{"formula": "yttrium hafnium nitride (YHfN2)", "sg": "R-3m, #166", "xc": "DFT (PBEsol)", "formation energy [eV per atom]": -1.93}
{"formula": "iron nickel germanide (FeNiGe)", "sg": "F-43m, #216", "xc": "DFT (r2SCAN)", "shear modulus [GPa]": 61, "Young's modulus [GPa]": 161}